Computed values

PBEsol run on Si: silicon with 1 B and 1 H added, and 3 Si removed, structure f21fdb finished: energy from the start = -0.32 eV